CoIr₂Zr [C2/m]; vdW-DF-cx; average DOS within approximately ±0.4 eV of the Fermi level: 0.988 states/eV per atom
PbGe₃Se₂Te₂ [Cm]; LDA; mean atomic volume: 25.3 Å^3/atom
TlLiS [P3m1], +3.38% [0001]/[11̄00] shear strain; PBEsol; strain energy: 0.407 meV per atom; shearing stress: 0.175 GPa
Na2BaSrSb2 [P-4m2]; HSE06; computed lowest direct band-gap energy E_dir: 2.025 eV